Calculated properties

## Ge$_2$SiP$_3$, 2D form, +4.5% biaxial strain in its plane
DFT (PBE) results
average nearest-neighbor distance ⟨d$_{NN}$⟩: 2.369 Å
geometric thickness (center to center of the outermost atoms): 4.735 Å
shortest bond length from Ge to its first coordination sphere: 2.395 Å
longest Ge–X distance (X = first-shell neighbor): 2.549 Å

## InTe, 2D form, on the lattice of InSe
PET-OMAD-S+D3(BJ) (machine-learned potential) results
lowest zone-centre optic mode frequency (negative when imaginary): 25.36 cm⁻¹